Calculations on Cr3 Hf1 (C2/m, No. 12) with r2SCAN+SOC yield an electronic DOS in a window of about ±0.4 eV centered on the Fermi energy of 0.734 states/eV per atom.
With r2SCAN, we obtain for the Te_Se defect in rock-salt YSe (Fm-3m, No. 225) (on 1 of 27 sublattice sites) an electronic DOS in a window of about ±0.4 eV centered on the Fermi energy of 0.457 states/eV per atom.